[r2SCAN+rVV10] amorphous La2Si2O7, reaction La-O + H2S → La-SH + H-O of one molecule with one La-O bond, at one 2.41 Å bond picked for a low transition state, with the attacked La bonded to 7 O, and the leaving O to 1 Si and 2 La at angles of 97° and 121° to the bond, before the molecule comes (remark: a learned potential made the glass): q_Bader(attacked La) = 2.23 e, net atomic charge of the leaving O from Bader analysis = -1.55 e